DFT results

Sr2Bi2O5 (P2_1/m)
functional: r²SCAN
Sr root mean square displacement (1D RMSD) at 0 K: 0.041 Å
Bi root mean square displacement (1D RMSD) at 0 K: 0.033 Å
O root mean square displacement (1D RMSD) at 0 K: 0.064 Å

AgAlO2 (Pna21)
functional: r²SCAN
Ag root mean square displacement (1D RMSD) at 0 K: 0.048 Å
Al root mean square displacement (1D RMSD) at 0 K: 0.045 Å
O root mean square displacement (1D RMSD) at 0 K: 0.058 Å

Co2GeS4 (Fd-3m)
functional: r²SCAN
Co root mean square displacement (1D RMSD) at 0 K: 0.041 Å
Ge root mean square displacement (1D RMSD) at 0 K: 0.041 Å
S root mean square displacement (1D RMSD) at 0 K: 0.050 Å

Ba2SiO4 (P2_1/m)
functional: r²SCAN
Ba root mean square displacement (1D RMSD) at 0 K: 0.039 Å
Si root mean square displacement (1D RMSD) at 0 K: 0.045 Å
O root mean square displacement (1D RMSD) at 0 K: 0.065 Å

Sr2ZnO3 (Pnma)
functional: r²SCAN
Sr root mean square displacement (1D RMSD) at 0 K: 0.039 Å
Zn root mean square displacement (1D RMSD) at 0 K: 0.041 Å
O root mean square displacement (1D RMSD) at 0 K: 0.059 Å

BaS3 (Aea2)
functional: r²SCAN+rVV10
Ba root mean square displacement (1D RMSD) at 0 K: 0.045 Å
S root mean square displacement (1D RMSD) at 0 K: 0.063 Å

Mg(HSeO3)2 (P2_1/c)
functional: r²SCAN
Mg root mean square displacement (1D RMSD) at 0 K: 0.053 Å
H root mean square displacement (1D RMSD) at 0 K: 0.125 Å
Se root mean square displacement (1D RMSD) at 0 K: 0.042 Å
O root mean square displacement (1D RMSD) at 0 K: 0.065 Å

rock-salt CsCl
functional: r²SCAN+rVV10
Cs root mean square displacement (1D RMSD) at 0 K: 0.053 Å
Cl root mean square displacement (1D RMSD) at 0 K: 0.072 Å

RbCl (Pm-3m)
functional: r²SCAN+rVV10
Rb root mean square displacement (1D RMSD) at 0 K: 0.054 Å
Cl root mean square displacement (1D RMSD) at 0 K: 0.064 Å

CuAlSnSe4 (I-4)
functional: r²SCAN+rVV10
Cu root mean square displacement (1D RMSD) at 0 K: 0.054 Å
Al root mean square displacement (1D RMSD) at 0 K: 0.053 Å
Sn root mean square displacement (1D RMSD) at 0 K: 0.039 Å
Se root mean square displacement (1D RMSD) at 0 K: 0.044 Å

La3MnAlSe7 (P6_3)
functional: r²SCAN+rVV10
La root mean square displacement (1D RMSD) at 0 K: 0.038 Å
Mn root mean square displacement (1D RMSD) at 0 K: 0.051 Å
Al root mean square displacement (1D RMSD) at 0 K: 0.051 Å
Se root mean square displacement (1D RMSD) at 0 K: 0.043 Å

SmCrTeO6 (P-31c)
functional: r²SCAN+U
Sm root mean square displacement (1D RMSD) at 0 K: 0.033 Å
Cr root mean square displacement (1D RMSD) at 0 K: 0.036 Å
Te root mean square displacement (1D RMSD) at 0 K: 0.028 Å
O root mean square displacement (1D RMSD) at 0 K: 0.054 Å